wurtzite CdS (P63mc), (11-20) surface, 8.4 Å film | HSE06@PBE | theoretical bandgap energy 2.69 eV; vs experiment: bulk CdS (greenockite, P63mc): band gap 2.4 eV
Na3Li2ReO6 (sodium lithium rhenium oxide) (C2) | DFT-PBE | theoretical bandgap energy 2.31 eV
CsGeBr2Cl (Cm), (010) surface, 12.0 Å film | HSE06@PBE | theoretical bandgap energy 3.45 eV
AlGa2P2Sb, (11-20)-oriented film, about 8 Å thick, orientation given in the ordered crystal's axes, with bismuth in place of the outermost antimony | TPSS | theoretical bandgap energy 0.89 eV
sphalerite-type CdTe(1 1 0) slab, 6.9 Å slab | HSE06@PBE | theoretical bandgap energy 2.24 eV; vs experiment: bulk CdTe (F-43m): band gap 1.5 eV (bulk)
In4AsN3 (Pm-3m) | vdW-DF-C09 | theoretical bandgap energy 0.00 eV
KI (potassium iodide) (Pm-3m), (1 1 0) facet, 6.1 Å slab | PBE0@PBE | theoretical bandgap energy 4.76 eV; vs experiment: bulk KI (rocksalt, Fm-3m): band gap 6.0 eV
GaIn3Se3S (Pm), two-dimensional (2D) nanosheet, 1L | PBE+D3(BJ) | theoretical bandgap energy 1.66 eV